Simulation summary

r2SCAN+U gives Co3Cu3Te2O12 (space group I213, No. 199) a ΔHf of -1.13 eV atom⁻¹.
r2SCAN meta-GGA predicts that gittinsite (ZrCaSi2O7) has a ΔHf of -3.35 eV atom⁻¹.
r2SCAN meta-GGA predicts that GdAlO3 perovskite (space group Pnma) has a ΔHf of -3.58 eV atom⁻¹. In experiments on it, the formation enthalpy is -1785 kJ/mol, or -3.7001 eV/atom (perovskite, 298 K).
r2SCAN meta-GGA predicts that Ba2CaWO6 (barium calcium tungsten oxide) (space group I4/m, No. 87) has a ΔHf of -3.07 eV atom⁻¹.
r2SCAN meta-GGA gives NaCl-type LiH a ΔHf of -0.47 eV atom⁻¹. Experimentally, it has a formation enthalpy of -91 kJ/mol (NaCl type, 298 K).
r2SCAN meta-GGA gives Au3PSe4 (space group P-3m1, No. 164) a ΔHf of -0.01 eV atom⁻¹.
r2SCAN meta-GGA predicts that Ta4Cr3Os (space group Pmmm) (no spin) has a ΔHf of -0.11 eV atom⁻¹.
r2SCAN meta-GGA predicts that the Y-Co-Ga compound Y6Co2Ga (space group Immm, No. 71) has a ΔHf of -0.22 eV atom⁻¹.
r2SCAN+rVV10 gives rock-salt ScS (space group Fm-3m) a ΔHf of -2.15 eV atom⁻¹. Experimentally, it has a formation enthalpy of -413 kJ/mol, or -2.14 eV/atom (NaCl type, 298 K).
r2SCAN meta-GGA gives thortveitite (Sc2Si2O7) (space group C2/m) a ΔHf of -3.44 eV atom⁻¹.
r2SCAN meta-GGA gives BaSc2O4 (space group C2/c) a ΔHf of -3.60 eV atom⁻¹.
r2SCAN meta-GGA gives Ni5O4(AsO4)2 (space group P-1) a ΔHf of -1.16 eV atom⁻¹.
r2SCAN meta-GGA gives CaMnFeGe2 (calcium manganese iron germanide) (space group I-4m2, No. 119) a ΔHf of -0.38 eV atom⁻¹.
r2SCAN meta-GGA predicts that the Y-Ir-Cu compound Y2IrCu (space group P21/m, No. 11) has a ΔHf of -0.64 eV atom⁻¹.
r2SCAN+rVV10 gives LiSi2N3 (space group Cmc21, No. 36) a ΔHf of -1.37 eV atom⁻¹.
r2SCAN meta-GGA predicts that the Mn-Co compound Mn5Co3 (space group Im-3m, No. 229) has a ΔHf of -0.15 eV atom⁻¹.
r2SCAN meta-GGA gives CrFeAs (chromium iron arsenide) (space group P-62m, No. 189) a ΔHf of -0.14 eV atom⁻¹.
DFT (PBEsol) gives Y3ZnIn2 (space group P4/mmm) a ΔHf of -0.51 eV atom⁻¹.
r2SCAN meta-GGA gives the Ni-Rh-Al compound NiRhAl2 (space group P4/mmm, No. 123) a ΔHf of -0.90 eV atom⁻¹.
r2SCAN meta-GGA gives HfTi3N (space group Pm-3m) a ΔHf of -0.76 eV atom⁻¹.
r2SCAN meta-GGA predicts that rock-salt KCl has a ΔHf of -2.24 eV atom⁻¹. In the lab, it shows a formation enthalpy of -436 kJ/mol (standard enthalpy).
optB86b-vdW gives Ge3Te4 (space group R-3m, No. 166) a ΔHf of -0.06 eV atom⁻¹.
r2SCAN meta-GGA gives orthorhombic PdSi a ΔHf of -0.51 eV atom⁻¹. In the lab, it shows a formation enthalpy of -0.299 eV/atom (298 K).
r2SCAN+rVV10 gives AgAlSnSe4 (silver aluminum tin selenide) (space group I-4, No. 82) a ΔHf of -0.58 eV atom⁻¹.
r2SCAN meta-GGA gives ADP (NH6PO4) (space group I-42d, No. 122) a ΔHf of -1.26 eV atom⁻¹. As measured, NH6PO4 (I-42d) has a formation enthalpy of -345.38 kcal/mol (298 K).
r2SCAN+rVV10 predicts that CsNa2PrSb2O6 (space group P-3) has a ΔHf of -2.10 eV atom⁻¹.
r2SCAN meta-GGA gives TaVP (tantalum vanadium phosphide) (space group Pnma, No. 62) a ΔHf of -0.91 eV atom⁻¹.
r2SCAN meta-GGA predicts that the Sr-Au-Ga compound SrAuGa (space group Imm2, No. 44) has a ΔHf of -0.73 eV atom⁻¹.
r2SCAN+rVV10 predicts that the Y-Pt-In compound YPt2In (space group Fm-3m, No. 225) has a ΔHf of -0.98 eV atom⁻¹.
r2SCAN meta-GGA gives the Ca-Au compound CaAu (space group Cmcm, No. 63) a ΔHf of -0.85 eV atom⁻¹.
r2SCAN meta-GGA gives rock-salt TiN (space group Fm-3m, No. 225) a ΔHf of -1.95 eV atom⁻¹. As measured, it has a formation enthalpy of -337.6 kJ/mol (298.15 K).
r2SCAN meta-GGA gives the Y-Pt compound YPt2 (space group Imma, No. 74) a ΔHf of -1.09 eV atom⁻¹.